Computed values

| formula | symmetry | system | theory | remark | isotropic ¹⁷⁷Hf hyperfine coupling a [MHz] | axial ¹⁷⁷Hf hyperfine coupling b (A∥ = a + 2b) [MHz] |
|---|---|---|---|---|---|---|
| o-HfO2 | Pca21 | C-for-O substitution, charge +3, spin 1/2, on the O site with 4 Hf at a mean 2.18 Å, about C1 symmetry, nucleus: Hf with 6 O at 2.05 to 2.18 Å and 1 C at 2.35 Å, 2.35 Å from the atom with the most spin | PBEsol on HSE06 geometries | the electron may be partly the host's own; the isotropic part lacks core polarization | 6.39 | 4.10 |